## tetragonal FeRhAl$_{2}$ (P4/mmm)
DFT-PBEsol results
remark: without LO-TO splitting
highest-frequency Γ mode without LO–TO splitting: 391 cm⁻¹